orthorhombic ordered Sn0.5Ge0.5 (space group Pmma) by r²SCAN => lowest zone-center optical phonon frequency (negative if imaginary) 53.37 1/cm